DFT results

* ordered In0.5Ga0.25Al0.25Sb0.375As0.625 (Pm, no. 6): LDA energy of mixing from In2GaAlAs4 and In2GaAlSb4 in the R3m structure 32.48 meV/atom
* ordered In0.5Ga0.25Al0.25Sb0.625As0.375 (Pm, no. 6): GGA-PBE (remark: doubtful: it includes the strain energy of another functional's geometry) energy of mixing from In2GaAlAs4 and In2GaAlSb4 in the R3m structure 26.28 meV/atom